crystal; space group; system; functional; remark; result
MoOCl4 adsorbed on Si-CH3-terminated a-SiO2 (4.1 Si-CH3 nm⁻²); -; molecularly adsorbed at 0.69 per nm²; RPA@PBEsol//r²SCAN+rVV10; "not checked against measurements; one small patch, and a learned potential made the glass"; adsorption energy (negative if bound) -0.43 eV
gaseous Co(NMe2)2; -; name: bis(dimethylamido)cobalt; r²SCAN-D4//ωB97X-D3(BJ); "not checked against measurements; a ground state's spin is unsure"; adiabatic ionization energy 6.33 eV
homogeneous gas-phase ligand metathesis Al(CH3)2Cl + SiH3N(CH3)2 → Al(N(CH3)2)(CH3)2 + SiH3Cl; -; -; r²SCAN-D4//ωB97X-D3(BJ); not checked against measurements; ΔH of reaction at 298 K 32.4 kJ/mol
single Mn atom on freestanding 1H-phase MoSe2 monolayer with two Se vacancies on opposite faces at nearest sites; -; -; r²SCAN+rVV10; "this method missed its lab check; the top is a crossing of two electronic states"; "energy at the penetration transition state, referenced to the free atom -0.76 eV; energy relative to bulk Mn at the transition state for passing through 2.70 eV; energy relative to an adatom on the pristine sheet at the transition state for passing through 0.13 eV"
single gas-phase pair of neutral Y and In atoms; -; lowest state found, V(r)/(Z_1Z_2e²/4πε_0r); scalar-relativistic r²SCAN; not checked against measurements; "screening function χ at an internuclear separation of 0.3 Å 0.122; screening function χ at an internuclear separation of 0.35 Å 0.0980; screening function χ at an internuclear separation of 0.4 Å 0.0778; screening function χ at an internuclear separation of 0.45 Å 0.0620; screening function χ at an internuclear separation of 0.5 Å 0.0504; screening function χ at an internuclear separation of 0.6 Å 0.0349"
PtSi; Pnma; W on Si's site; GGA-PBEsol; the crystal distorts easily, so it may depend on the cell; "relaxation volume V_rel calculated with a supercell of 192 lattice sites 3.6 Å3; minimum interatomic distance between the defect atom and Pt 2.58 Å; W defect-atom offset from the site center, Δr 0.29 Å; Bader charge of the W defect atom 0.85 e"
free-standing (011) slab of antipolar orthorhombic (Pbca) ZrO2 with 8 cation layers; -; Miller indices referred to a 10.1 × 5.3 × 5.1 Å cell, clean surface; r²SCAN+rVV10; not checked against measurements; "average bond distance in metal layer 1 counting inward from the surface (mean of top and bottom) 2.047 Å; average bond distance in metal layer 2 counting inward from the surface (mean of top and bottom) 2.146 Å; average bond distance in metal layer 3 counting inward from the surface (mean of top and bottom) 2.156 Å; average bond distance in metal layer 4 counting inward from the surface (mean of top and bottom) 2.152 Å"
low-density amorphous InGaZnO4 (5.53 g/cm³); -; "Zn atom (neighbours O at 1.90, 1.96, 1.98 and 2.05 Å; nearest metal Zn at 3.07 Å; 2.46 Å from the defect) at interstitial H (charge +1; as a hydroxyl; nearest metals Zn at 2.5 Å, Zn at 2.5 Å, In at 2.8 Å, Zn at 3.4 Å and In at 3.5 Å)"; r²SCAN; "such values missed their lab check; a learned potential made the glass"; "⁶⁷Zn quadrupole coupling C_Q (eQV_zz/h) -18.6 MHz; electric field gradient asymmetry parameter 0.18"
interstitial O in amorphous In-Ga-Zn oxide (In:Ga:Zn = 10:1:1); -; at a site where it rests at charge 0 as a peroxide ion, with O bonded to In at 2.18 Å, In at 2.26 Å, and O bonded to In at 2.16 Å, In at 2.22 Å; HSE; "a learned potential made the glass; not checked against measurements, and a related check on crystals missed; one site in one model"; (2-/0) transition level above the valence band 1.59 eV
carbon diffusion along the Σ11 (113)[1-10] symmetric tilt grain boundary in face-centered cubic rhodium; -; -; r²SCAN; this method missed its lab check; "Q = E_f + Em along [1-10] (E_f = 0 if no defect must form) 1.18 eV; Q = E_f + Em along [33-2] (E_f = 0 if no defect must form) 1.31 eV; change in diffusion activation energy from bulk to boundary (direction of lowest activation energy) -0.44 eV; effective boundary activation energy with segregation, Qgb + E_seg, minus the bulk activation energy (lowest-Q direction) -0.74 eV"
the gas-phase dissociation ZnCl(hfac)⁺ → ZnCl⁺ + hfac; -; hfac: hexafluoroacetylacetonato; ωB97M-V//ωB97X-D3(BJ); not checked against measurements; fragmentation energy at 0 K 3.12 eV
the reaction Ru(hfac)(CO)* → Ru(hfac)* + CO* on Ru(0001); -; hfac: hexafluoroacetylacetonate; RPBE//rev-vdW-DF2; -; activation energy from the adsorbed reactant 0.50 eV
F substituting for one Si atom in the top layer of the Co/Si-terminated CoSi(100) surface; -; optimized geometry has F off its nominal site; RPBE on rescaled rev-vdW-DF2 geometries; "the same calculation in rev-vdW-DF2 missed its lab check on pure metals; the clean slab may be magnetic"; F_Si defect formation energy with chemical potentials fixed by gas-phase HF minus ½ H2 for F and the elemental solid for Si 1.68 eV
Cu; #225; impurity-diffusion jump of one rhenium atom into a neighboring copper vacancy, hop length 2.53 Å, hop vector (0, 0.5, 0.5) in units of the lattice vectors a, b, c; PBEsol + a wind-force scattering model; "the same calculation in r2SCAN missed its lab check; not relaxed in its magnetic state"; electron-wind coefficient K = Z*_wind ρ for current along the jump (negative for a push along the electron flow) -1065 micro-ohm cm
SiF3* → SiF2* + F* on Ni/Si-terminated NiSi(111); -; -; harmonic transition-state theory on RPBE//rev-vdW-DF2; -; "log10 of the forward rate constant in s⁻¹ at 200 °C 3.6; log10 of the forward rate constant in s⁻¹ at 300 °C 5.1; log10 of the forward rate constant in s⁻¹ at 400 °C 6.2; log₁₀(k_−1/s⁻¹), reverse step, per site with θ = 1 for each reacting adsorbate, T = 300 °C 3.2"
amorphous oxide with a metal composition of In:Ga:Zn = 3:1:2; -; "Ga atom (bonded to 4 O; 3.71 Å from the defect) at an O vacancy holding one H (charge +1; as H on metal; the missing O was bonded to 3 In; nearest metals In at 2.0 Å, In at 2.3 Å, In at 2.5 Å, Zn at 3.6 Å and In at 3.7 Å)"; r²SCAN; "such values missed their lab check; a learned potential made the glass"; "C_Q (e²qQ/h) of ⁷¹Ga 11.5 MHz; electric field gradient asymmetry parameter 0.48"